Simulation summary

Q: What does PBEsol on HSE06 bands + SOC give for ZnSiN2 (R3m) (-4.5% biaxial strain in the (0001) plane) (remark: doubtful)?
A: The electron mobility at 300 K (mean over directions) is 287.8 cm²/(V s), the electron mobility at 300 K (in the strained plane, on average) is 302.4 cm²/(V s), the electron mobility at 300 K (normal to the strained plane) is 258.7 cm²/(V s), the hole mobility at 300 K (mean over directions) is 39.70 cm²/(V s), the hole mobility at 300 K (in the strained plane, on average) is 55.63 cm²/(V s) and the hole mobility at 300 K (normal to the strained plane) is 7.845 cm²/(V s).